Q: What does PBEsol give for Pd4PtAg4 [I4/mmm] (-2% uniaxial strain along [001]) (remark: without LO-TO splitting)?
A: The highest optical phonon frequency at Γ is 187 cm^-1.